According to transition-state theory on rev-vdW-DF2//r²SCAN+rVV10, the reaction [C4H9S]* + Ru(tmm)(CO)3 → [C4H9S]Ru(tmm)(CO)2* + CO (Ru(tmm)(CO)3 = tricarbonyl(trimethylenemethane)ruthenium) at a full inhibitor layer of diethyl sulfide (bound by Et2S → C4H9S* + ½ H2; 2.7 per nm²) on clean Cu(111) (1.48 nm² cell, gas at 10 Pa) (remark: not checked against measurements; an unconfirmed saddle; the separated products may be too high; with estimated vibrations) has a log10 of the net rate per site in s⁻¹ at 150 °C, ignoring competing reactions of -16.5, a log10 of the net rate per site in s⁻¹ at 250 °C, ignoring competing reactions of -13.5 and a log10 of the net rate per site in s⁻¹ at 350 °C, ignoring competing reactions of -11.4.
At the transition-state theory on rev-vdW-DF2//r²SCAN+rVV10 level, the reaction HfCl4 → HfCl3* + Cl* at a full inhibitor layer of butanal (bound by butanal → C4H7O* + ½ H2; 4.0 per nm²), less one molecule per cell, on clean W(110) (1.48 nm² cell, gas at 10 Pa) (remark: not checked against measurements; the product can fall back, so it assumes a further step that takes 1 s; with estimated vibrations) shows a log10 of the net rate per site in s⁻¹ at 150 °C, ignoring competing reactions of 3.4, a log10 of the net rate per site in s⁻¹ at 250 °C, ignoring competing reactions of 2.9 and a log10 of the net rate per site in s⁻¹ at 350 °C, ignoring competing reactions of 2.5.
At the transition-state theory on HSE06-D3(BJ)//r²SCAN+rVV10 level, the reaction [C2H5O]* + HfI4 → I* + [C2H5O]HfI3 at a full inhibitor layer of ethanol (bound by EtOH + OH* → C2H5O* + H2O; 5.9 per nm²), less one molecule per cell, on a-HfO₂ with a surface OH coverage of 6.7 per nm² (1.19 nm² cell, gas at 10 Pa) (remark: not checked against measurements; a lower path may exist; from a constrained structure, not a true saddle; in the adsorbed product the ligand only bridges to the surface; one patch of a glass that a learned potential made; the top may be a constrained point on the way into the layer; with estimated vibrations) shows a log10 of the net rate per site in s⁻¹ at 150 °C, ignoring competing reactions of 3.6, a log10 of the net rate per site in s⁻¹ at 250 °C, ignoring competing reactions of 2.7 and a log10 of the net rate per site in s⁻¹ at 350 °C, ignoring competing reactions of 1.9.
At the transition-state theory on ωB97M-V//r²SCAN+rVV10 level, the reaction Ge2H6 → GeH2(GeH3)* + H* (opening one of the surface's Si-Si bonds) on Cl-terminated Si(100)-(2×1), one Cl per surface dimer atom (1.18 nm² cell, gas at 10 Pa) (remark: r2SCAN+rVV10 missed its lab check on sticking probabilities; a lower path may exist; the product can fall back, so it assumes a further step that takes 1 s; with estimated vibrations) shows a log10 of the net rate per site in s⁻¹ at 150 °C, ignoring competing reactions of -24.5, a log10 of the net rate per site in s⁻¹ at 250 °C, ignoring competing reactions of -19.8, a log10 of the net rate per site in s⁻¹ at 350 °C, ignoring competing reactions of -16.7 and a log10 of the net rate per site in s⁻¹ at 450 °C, ignoring competing reactions of -15.8.
According to transition-state theory on optB88-vdW//r²SCAN+rVV10, the reaction O-H* + MoO2Cl2 → O-MoO2Cl* + HCl at a full inhibitor layer of CF3COOH (bound by CF3COOH + OH* → C2O2F3* + H2O; 3.6 per nm²), less one molecule per cell, on a-Al₂O₃ with a surface OH coverage of 7.2 per nm² (1.11 nm² cell, gas at 10 Pa) (remark: not checked against measurements; one patch of a glass that a learned potential made; the slab has a lower form; with estimated vibrations) has a log10 of the net rate per site in s⁻¹ at 250 °C, ignoring competing reactions of 1.5, a log10 of the net rate per site in s⁻¹ at 400 °C, ignoring competing reactions of 0.8 and a log10 of the net rate per site in s⁻¹ at 550 °C, ignoring competing reactions of 0.4.
According to transition-state theory on rev-vdW-DF2//r²SCAN+rVV10, the reaction [C4H11O2Si]* + Ru(tmm)(CO)3 → [C4H11O2Si]Ru(tmm)(CO)2* + CO (Ru(tmm)(CO)3 = tricarbonyl(trimethylenemethane)ruthenium) at a full inhibitor layer of butyltrihydroxysilane (bound by Si(nBu)(OH)3 + H* → SiC4H11O2* + H2O; 2.8 per nm²) on a-SiO₂ with a surface OH coverage of 4.1 per nm² (1.45 nm² cell, gas at 10 Pa) (remark: not checked against measurements; an unconfirmed saddle; one patch of a glass that a learned potential made; the separated products may be too high; the slab has a lower form; with estimated vibrations) has a log10 of the net rate per site in s⁻¹ at 150 °C, ignoring competing reactions of -14.9, a log10 of the net rate per site in s⁻¹ at 250 °C, ignoring competing reactions of -12.4 and a log10 of the net rate per site in s⁻¹ at 350 °C, ignoring competing reactions of -10.7.
According to transition-state theory on optB88-vdW//r²SCAN+rVV10, the reaction MoOF4 → MoF4* + O* on clean Mo(110) (1.12 nm² cell, gas at 10 Pa) (remark: r2SCAN+rVV10 missed its lab check on sticking probabilities; a higher saddle may lie on the way; a lower path may exist; a structure isn't fully relaxed; with estimated vibrations) has a log10 of the net rate per site in s⁻¹ at 150 °C, ignoring competing reactions of 4.3, a log10 of the net rate per site in s⁻¹ at 250 °C, ignoring competing reactions of 4.2, a log10 of the net rate per site in s⁻¹ at 350 °C, ignoring competing reactions of 4.2 and a log10 of the net rate per site in s⁻¹ at 450 °C, ignoring competing reactions of 4.2.
At the transition-state theory on optB88-vdW//r²SCAN+rVV10 level, the reaction BuSH → C4H8* + HS* + H* (in which further bonds part too; BuSH = butanethiol) on bare CoSi2(111), ending in a Si-Co-Si trilayer (1.10 nm² cell, gas at 10 Pa) (remark: r2SCAN+rVV10 missed its lab check on sticking probabilities; a by-product's leaving isn't counted; a structure isn't fully relaxed; other bonds change too; the product can fall back, so it assumes a further step that takes 1 s; with estimated vibrations) shows a log10 of the net rate per site in s⁻¹ at 150 °C, ignoring competing reactions of -0.1, a log10 of the net rate per site in s⁻¹ at 250 °C, ignoring competing reactions of -2.7, a log10 of the net rate per site in s⁻¹ at 350 °C, ignoring competing reactions of -4.6 and a log10 of the net rate per site in s⁻¹ at 450 °C, ignoring competing reactions of -5.9.
According to transition-state theory on ωB97M-V//r²SCAN+rVV10, the reaction [C2H3O2]* + Hf(MeCp)2Me2 → Me* + [C2H3O2]Hf(MeCp)2Me (Hf(MeCp)2Me2 = dimethylbis(methylcyclopentadienyl)hafnium) at a full inhibitor layer of acetic acid (bound by AcOH + NH2* → C2H3O2* + NH3; 4.3 per nm²), less one molecule per cell, on a-Si₃N₄ surface bearing 4.3 NH₂ groups and 4.3 NH groups per nm² (1.16 nm² cell, gas at 10 Pa) (remark: not checked against measurements; crowded by its periodic images; from a constrained structure, not a true saddle; its edge-sharing tetrahedra may be unusually reactive; one patch of a glass that a learned potential made; the slab has a lower form; with estimated vibrations) has a log10 of the net rate per site in s⁻¹ at 150 °C, ignoring competing reactions of -10.9, a log10 of the net rate per site in s⁻¹ at 250 °C, ignoring competing reactions of -9.3 and a log10 of the net rate per site in s⁻¹ at 350 °C, ignoring competing reactions of -8.2.
According to transition-state theory on optB88-vdW//r²SCAN+rVV10, the reaction O-[C3H9Si]* + MoCl5 → O-MoCl4* + [C3H9Si]Cl at a full inhibitor layer of (dimethylamino)trimethylsilane (bound by SiMe3(NMe2) + H* → SiC3H9* + C2H7N; 3.4 per nm²) on a-TiO₂ with a surface OH coverage of 4.1 per nm² (1.46 nm² cell, gas at 10 Pa) (remark: not checked against measurements; a surface atom is drawn up, over an unknown barrier; an unconfirmed saddle; one patch of a glass that a learned potential made; other bonds change too; with estimated vibrations) has a log10 of the net rate per site in s⁻¹ at 250 °C, ignoring competing reactions of -4.6, a log10 of the net rate per site in s⁻¹ at 400 °C, ignoring competing reactions of -3.8 and a log10 of the net rate per site in s⁻¹ at 550 °C, ignoring competing reactions of -3.3.
According to transition-state theory on rev-vdW-DF2//r²SCAN+rVV10, the reaction Mo(PhEt)2 → C16H19Mo* + H* (by C-H scission, on the surface's metal atoms; Mo(PhEt)2 = bis(ethylbenzene)molybdenum) on clean TiN(100) (1.16 nm² cell, gas at 10 Pa) (remark: this method missed its lab check on sticking probabilities; a structure isn't fully relaxed; assumes that the H is carried off; crowded by its periodic images) has a log10 of the net rate per site in s⁻¹ at 150 °C, ignoring competing reactions of -2.9, a log10 of the net rate per site in s⁻¹ at 250 °C, ignoring competing reactions of -2.7, a log10 of the net rate per site in s⁻¹ at 350 °C, ignoring competing reactions of -2.6 and a log10 of the net rate per site in s⁻¹ at 450 °C, ignoring competing reactions of -2.4.
At the transition-state theory on HSE06-D3(BJ)//r²SCAN+rVV10 level, the reaction C4H9S* + H2O → BuSH + OH* at a full inhibitor layer of butanethiol (bound by BuSH + OH* → C4H9S* + H2O; 4.1 per nm²) on amorphous WO3 with 4.1 OH per nm² (a model of tungsten's native oxide) (1.46 nm² cell, gas at 10 Pa) (remark: r2SCAN+rVV10 missed its lab check on layers' densities and losses; an approximate top, which may be no true saddle; one patch of a glass that a learned potential made; the loss may only thin the layer; with estimated vibrations) shows a log10 of the net rate per site in s⁻¹ at 150 °C, ignoring competing reactions of -10.0, a log10 of the net rate per site in s⁻¹ at 250 °C, ignoring competing reactions of -7.5, a log10 of the net rate per site in s⁻¹ at 350 °C, ignoring competing reactions of -5.7 and a log10 of the net rate per site in s⁻¹ at 450 °C, ignoring competing reactions of -4.4.
At the transition-state theory on HSE06-D3(BJ)//r²SCAN+rVV10 level, the reaction [C6H6N]* + MoCl5 → Cl* + [C6H6N]MoCl4* at a full inhibitor layer of aniline (bound by aniline + OH* → C6H6N* + H2O; 3.9 per nm²) on a-Ta₂O₅ with a surface OH coverage of 4.7 per nm² (1.27 nm² cell, gas at 10 Pa) (remark: not checked against measurements; from a constrained structure, not a true saddle; in the adsorbed product the ligand only bridges to the surface; its electronic state is in doubt; one patch of a glass that a learned potential made; the adsorbed precursor is ionized, so this holds only at about one per cell; the product can fall back, so it assumes a further step that takes 1 s; the slab has a lower form; the top may be a constrained point on the way into the layer; with estimated vibrations) shows a log10 of the net rate per site in s⁻¹ at 250 °C, ignoring competing reactions of -5.5, a log10 of the net rate per site in s⁻¹ at 400 °C, ignoring competing reactions of -7.2 and a log10 of the net rate per site in s⁻¹ at 550 °C, ignoring competing reactions of -8.3.
According to transition-state theory on rev-vdW-DF2//r²SCAN+rVV10, the reaction O-H* + Hf(NO3)4 → O-Hf(NO3)3* + HNO3 on Cu₂O(100) with 5.6 bridging OH/nm² (model of native copper oxide) (1.43 nm² cell, gas at 10 Pa) (remark: this method missed its lab check on sticking probabilities) has a log10 of the net rate per site in s⁻¹ at 150 °C, ignoring competing reactions of 4.1, a log10 of the net rate per site in s⁻¹ at 250 °C, ignoring competing reactions of 4.0, a log10 of the net rate per site in s⁻¹ at 350 °C, ignoring competing reactions of 4.0 and a log10 of the net rate per site in s⁻¹ at 450 °C, ignoring competing reactions of 3.7.
At the transition-state theory on rev-vdW-DF2//r²SCAN+rVV10 level, the reaction [C3H8N]* + HfCp(NMe2)3 → NMe2* + [C3H8N]Hf(C5H5)(NMe2)2* (HfCp(NMe2)3 = (cyclopentadienyl)tris(dimethylamido)hafnium) at a full inhibitor layer of trimethylamine (bound by NMe3 → C3H8N* + ½ H2; 3.2 per nm²) on clean Ru(0001) (1.57 nm² cell, gas at 10 Pa) (remark: not checked against measurements; an unconfirmed saddle; the product can fall back, so it assumes a further step that takes 1 s; with estimated vibrations) shows a log10 of the net rate per site in s⁻¹ at 150 °C, ignoring competing reactions of -29.2, a log10 of the net rate per site in s⁻¹ at 250 °C, ignoring competing reactions of -27.6 and a log10 of the net rate per site in s⁻¹ at 350 °C, ignoring competing reactions of -26.4.
According to transition-state theory on r²SCAN+rVV10, the reaction O-H* + Ru(EtCp)2 → O-Ru(EtCp)* + EtCpH (Ru(EtCp)2 = bis(ethylcyclopentadienyl)ruthenium) at a full inhibitor layer of aniline (bound by aniline + OH* → C6H6N* + H2O; 3.6 per nm²), less one molecule per cell, on w-CoO(0001) with a bridging OH density of 5.7 × 10¹⁴ cm⁻² (Co native oxide model) (1.40 nm² cell, gas at 10 Pa) (remark: not checked against measurements; the reference layer relaxed to a lower form; with estimated vibrations) has a log10 of the net rate per site in s⁻¹ at 150 °C, ignoring competing reactions of -27.3, a log10 of the net rate per site in s⁻¹ at 250 °C, ignoring competing reactions of -22.3 and a log10 of the net rate per site in s⁻¹ at 350 °C, ignoring competing reactions of -18.8.
At the transition-state theory on r²SCAN+rVV10 level, the reaction Ru(EtCp)(NC4H4) → C11H12NRu* + H* (by C-H scission; Ru(EtCp)(NC4H4) = (ethylcyclopentadienyl)(pyrrolyl)ruthenium) on bare Co(0001) (0.84 nm² cell, gas at 10 Pa) (remark: this method missed its lab check on sticking probabilities; a higher saddle may lie on the way; assumes that the H is carried off; crowded by its periodic images; the adsorbed molecule has a nearly broken bond; with estimated vibrations) shows a log10 of the net rate per site in s⁻¹ at 150 °C, ignoring competing reactions of -1.9, a log10 of the net rate per site in s⁻¹ at 250 °C, ignoring competing reactions of 1.1, a log10 of the net rate per site in s⁻¹ at 350 °C, ignoring competing reactions of 3.1 and a log10 of the net rate per site in s⁻¹ at 450 °C, ignoring competing reactions of 4.0.
According to transition-state theory on optB88-vdW//r²SCAN+rVV10, the reaction [C6H15O3Si]* + MoO2Cl2 → Cl* + [C6H15O3Si]MoO2Cl* at a full inhibitor layer of trimethoxy(propyl)silane (bound by Si(nPr)(OMe)3 → SiC6H15O3* + ½ H2; 1.8 per nm²) on clean Pt(111) (1.67 nm² cell, gas at 10 Pa) (remark: not checked against measurements; from a constrained structure, not a true saddle; the product can fall back, so it assumes a further step that takes 1 s; the top may be a constrained point on the way into the layer; with estimated vibrations) has a log10 of the net rate per site in s⁻¹ at 250 °C, ignoring competing reactions of -7.0, a log10 of the net rate per site in s⁻¹ at 400 °C, ignoring competing reactions of -8.3 and a log10 of the net rate per site in s⁻¹ at 550 °C, ignoring competing reactions of -9.2.